Calculated properties

## HfZrO4 (Pc), Mg on Hf's site next to interstitial H, net spin 1 μB at charge +2 and 0 μB at charge +1, in a metastable form at charge +1
DD-r2SCAN results
remark: the host also self-traps holes; such values missed their lab check
vertical absorption energy for exciting a valence band electron to the defect at charge +2: 2.40 eV